{"formula": "β-silicon nitride", "case": "Tc_{Si}, charge +1, spin 1, about Cs symmetry, nucleus: Si with 4 N at 1.72 to 1.76 Å, 3.23 Å from the atom with the most spin, mean of 2 alike", "xc": "HSE06", "remark": "the isotropic part lacks core polarization", "isotropic ²⁹Si hyperfine coupling a [MHz]": -9.65, "axial ²⁹Si hyperfine coupling b (A∥ = a + 2b) [MHz]": -1.20}